| formula | space group | system | functional | result |
|---|---|---|---|---|
| Ni6CuGe | P-6m2 | +1% uniaxial strain along [1-100] | PBEsol | mean ε_trans -0.332 % |
| TiPt2Al5 intermetallic | I4/mmm | - | HSE06 | C33 246.8 GPa; C44 78.71 GPa; ν (Hill average) 0.262; longitudinal sound speed in the polycrystalline material 5.494 km s⁻¹; S-wave velocity of the polycrystalline material 3.120 km s⁻¹; Debye temperature from elastic wave velocities 417.5 K |